Crystal & Space group & Case & Functional & Remark & Result & experiment \\
\hline
trigonal Ta$_{2}$V$_{2}$CN & P3m1 & - & r2SCAN meta-GGA & - & density 11.13 g/cm³; mean distance to the nearest neighbour 2.077 Å; lattice constant a 3.006 Å; lattice constant c 9.337 Å; mean distance from the V site to its 3 nearest neighbours 2.034 Å & - \\
NaLi2Zr3Rh3Sn3 & Imm2 & - & HSE06 hybrid DFT & - & density 7.961 g/cm³; mean distance to the nearest neighbour 2.772 Å; lattice constant a 4.574 Å; lattice constant b 13.72 Å; lattice constant c 6.482 Å; mean distance from Li to its 8 nearest neighbours 2.787 Å & - \\
rhombohedral FrOsF$_{6}$ & R$\bar{3}$m & - & HSE06 hybrid DFT & - & density 5.282 g/cm³; mean distance to the nearest neighbour 2.053 Å; lattice constant a 8.266 Å; lattice constant c 8.403 Å; mean distance from the Os site to its 6 nearest neighbours 1.880 Å & - \\
monoclinic HfTaIr$_{2}$ & Pm & - & r2SCAN meta-GGA & - & density 18.08 g/cm³; mean distance to the nearest neighbour 2.663 Å; lattice constant a 3.072 Å; lattice constant b 4.374 Å; lattice constant c 5.290 Å; β of the conventional cell 106.0 ° & - \\
hexagonal Sc$_{2}$TeS & P6$_{3}$/mmc & - & r2SCAN meta-GGA & - & density 4.925 g/cm³; mean distance to the nearest neighbour 2.681 Å; lattice constant a 3.851 Å; lattice constant c 13.10 Å; mean distance from the Sc site to its 3 nearest neighbours 2.588 Å & - \\
rhombohedral NaSbSe$_{2}$ & R$\bar{3}$m & - & DFT (PBEsol) & - & density 4.960 g/cm³; mean distance to the nearest neighbour 2.906 Å; lattice constant a 4.088 Å; lattice constant c 21.01 Å; mean distance from the Sb site to its 6 nearest neighbours 2.871 Å & NaSbSe2 (β, NaCl type, high-temperature modification, Fm-3m): density 4.68 g/cm³ (directly measured, not X-ray density) \\
K2ScO6Cl & Fm-3m & - & HSE06 hybrid DFT & - & density 3.861 g/cm³; mean distance to the nearest neighbour 1.919 Å; lattice constant a 7.595 Å; mean distance from the K site to its 3 nearest neighbours 2.695 Å & - \\
triclinic Ag$_{2}$TaAsO$_{6}$ & P$\bar{1}$ & - & r2SCAN meta-GGA & - & density 6.523 g/cm³; mean distance to the nearest neighbour 1.843 Å; lattice constant a 6.459 Å; lattice constant b 6.681 Å; lattice constant c 7.409 Å; mean distance from the Ta site to its 4 nearest neighbours 1.942 Å & - \\
rhombohedral CaCd$_{2}$ZnSe$_{4}$ & R3m & - & r2SCAN meta-GGA & - & density 4.670 g/cm³; mean distance to the nearest neighbour 2.600 Å; lattice constant a 4.304 Å; lattice constant c 42.97 Å; mean distance from the Ca site to its 4 nearest neighbours 2.783 Å & - \\
tetragonal AgPd & I4$_{1}$/amd & - & r2SCAN meta-GGA & - & density 11.12 g/cm³; mean distance to the nearest neighbour 2.826 Å; lattice constant a 4.006 Å; lattice constant c 7.975 Å; mean distance from the Ag site to its 12 nearest neighbours 2.828 Å & - \\
cubic Au & Fm$\bar{3}$m & -1.5% uniaxial strain along [001] & r2SCAN meta-GGA & doubtful: the k-mesh, or the interpolation on it, may be too coarse & density 18.66 g/cm³; mean transverse strain 0.778 % & unstrained Au (fcc, Fm-3m): density 19.28 g/cm³ \\
orthorhombic Ru$_{7}$Ir & Cmm2 & - & r2SCAN meta-GGA & - & density 13.76 g/cm³; mean distance to the nearest neighbour 2.644 Å; lattice constant a 5.418 Å; lattice constant b 8.549 Å; lattice constant c 4.688 Å; mean distance from the Ir site to its 12 nearest neighbours 2.680 Å & - \\
cubic Sr$_{2}$FeTaO$_{6}$ & Fm$\bar{3}$m & - & HSE06 hybrid DFT & not the ground state & density 6.727 g/cm³; mean distance to the nearest neighbour 2.142 Å; lattice constant a 7.946 Å; mean distance from Sr to its 12 nearest neighbours 2.809 Å & - \\
tetragonal TaV$_{3}$Rh$_{4}$ & I4/mmm & - & r2SCAN meta-GGA & - & density 11.05 g/cm³; mean distance to the nearest neighbour 2.682 Å; lattice constant a 5.513 Å; lattice constant c 7.372 Å; mean distance from V to its 12 nearest neighbours 2.707 Å; mean distance from Ta to its 12 nearest neighbours 2.707 Å & - \\
monoclinic PdNiSi$_{2}$ & Cm & - & r2SCAN meta-GGA & - & density 7.097 g/cm³; mean distance to the nearest neighbour 2.371 Å; lattice constant a 8.027 Å; lattice constant b 3.265 Å; lattice constant c 4.094 Å; β of the conventional cell 105.2 ° & - \\
monoclinic Ba$_{2}$ZnO$_{2}$Cl$_{2}$ & C2/m & - & r2SCAN meta-GGA & - & density 4.510 g/cm³; mean distance to the nearest neighbour 2.411 Å; lattice constant a 11.62 Å; lattice constant b 4.163 Å; lattice constant c 7.863 Å; β of the conventional cell 121.0 ° & - \\
Rb2InBiI6 & R3 & at 3 GPa & DFT (PBEsol) & - & density 5.461 g/cm³; mean distance to the nearest neighbour 3.112 Å; shortest distance from I to its first shell of neighbours 2.984 Å; longest distance from I to its first shell of neighbours 3.159 Å; change in volume -17.82 % & - \\
orthorhombic Pd$_{6}$Pt$_{2}$Ag & Immm & - & r2SCAN meta-GGA & - & density 13.79 g/cm³; mean distance to the nearest neighbour 2.764 Å; lattice constant a 3.914 Å; lattice constant b 8.324 Å; lattice constant c 8.398 Å; mean distance from Pt to its 12 nearest neighbours 2.776 Å & - \\
cubic Ti$_{4}$Pt$_{4}$Si$_{3}$Ge & P$\bar{4}$3m & - & r2SCAN meta-GGA & - & density 9.172 g/cm³; mean distance to the nearest neighbour 2.539 Å; lattice constant a 5.890 Å; mean distance from Ge to its 4 nearest neighbours 2.584 Å; mean distance from Si to its 4 nearest neighbours 2.539 Å & - \\
orthorhombic LuAu$_{4}$In & Cmmm & - & r2SCAN meta-GGA & - & density 15.50 g/cm³; mean distance to the nearest neighbour 2.939 Å; lattice constant a 5.078 Å; lattice constant b 8.991 Å; lattice constant c 5.056 Å; mean distance from the Lu site to its 10 nearest neighbours 2.955 Å & - \\
YFe2S3 & P-3m1 & - & DFT (PBEsol) & not the ground state & density 4.964 g/cm³; mean distance to the nearest neighbour 2.507 Å; lattice constant a 3.686 Å; lattice constant c 8.439 Å; mean distance from the Fe site to its 6 nearest neighbours 2.490 Å & - \\
triclinic Hg$_{3}$Bi$_{2}$I$_{2}$ & P$\bar{1}$ & - & r²SCAN+D3(BJ) & - & density 7.945 g/cm³; mean distance to the nearest neighbour 2.848 Å; lattice constant a 4.466 Å; lattice constant b 7.098 Å; lattice constant c 9.123 Å; mean distance from the Bi site to its 5 nearest neighbours 3.090 Å & - \\
cubic VCr & Pm$\bar{3}$m & - & r2SCAN meta-GGA & - & density 7.047 g/cm³; mean distance to the nearest neighbour 2.507 Å; lattice constant a 2.895 Å; mean distance from the Cr site to its 8 nearest neighbours 2.507 Å & - \\
TiV2C2 & C2/m & - & r2SCAN meta-GGA & - & density 5.221 g/cm³; mean distance to the nearest neighbour 2.033 Å; mean distance from V to its 4 nearest neighbours 2.012 Å & - \\
LiZnSBr & P3m1 & - & r2SCAN meta-GGA & - & density 3.521 g/cm³; mean distance to the nearest neighbour 2.381 Å; lattice constant a 3.885 Å; lattice constant c 6.648 Å; mean distance from the Zn site to its 4 nearest neighbours 2.390 Å & - \\
monoclinic SnHf$_{2}$SiO$_{8}$ & P2/m & - & HSE06 hybrid DFT & - & density 7.785 g/cm³; mean distance to the nearest neighbour 1.940 Å; lattice constant a 4.643 Å; lattice constant b 3.099 Å; lattice constant c 9.369 Å; β of the conventional cell 91.53 ° & - \\
rhombohedral NaScPoTe & R$\bar{3}$m & - & DFT (PBEsol) & - & density 5.755 g/cm³; mean distance to the nearest neighbour 3.014 Å; lattice constant a 4.223 Å; lattice constant c 45.35 Å; mean distance from the Sc site to its 6 nearest neighbours 2.958 Å & - \\
monoclinic Zn$_{3}$HgSSeTe$_{2}$ & Cm & - & r2SCAN meta-GGA & - & density 6.037 g/cm³; mean distance to the nearest neighbour 2.477 Å; lattice constant a 8.457 Å; lattice constant b 8.416 Å; lattice constant c 7.246 Å; β of the conventional cell 125.5 ° & - \\
SnSO & P21212 & - & r²SCAN+rVV10 & - & density 4.927 g/cm³; mean distance to the nearest neighbour 2.062 Å; lattice constant a 4.723 Å; lattice constant b 5.677 Å; lattice constant c 8.385 Å; mean distance from the Sn site to its first shell of neighbours 2.122 Å & SnSO (phase not stated): density 5.31 g/cm³ (experimental, not X-ray) \\
tetragonal BaCu$_{2}$Ga$_{2}$ & I4/mmm & - & r2SCAN meta-GGA & - & density 6.361 g/cm³; mean distance to the nearest neighbour 2.675 Å; lattice constant a 4.307 Å; lattice constant c 11.37 Å; mean distance from the Cu site to its 5 nearest neighbours 2.629 Å & - \\
monoclinic TlSbCl$_{6}$ & C2/m & - & DFT (PBEsol) & - & density 3.570 g/cm³; mean distance to the nearest neighbour 2.507 Å; lattice constant a 9.749 Å; lattice constant b 7.729 Å; lattice constant c 8.200 Å; β of the conventional cell 125.8 ° & - \\
tetragonal CaZnSiTe$_{4}$ & I$\bar{4}$ & - & r2SCAN meta-GGA & - & density 4.409 g/cm³; mean distance to the nearest neighbour 2.626 Å; lattice constant a 7.107 Å; lattice constant c 9.604 Å; mean distance from Ca to its 4 nearest neighbours 3.128 Å; mean distance from Zn to its 4 nearest neighbours 2.630 Å & - \\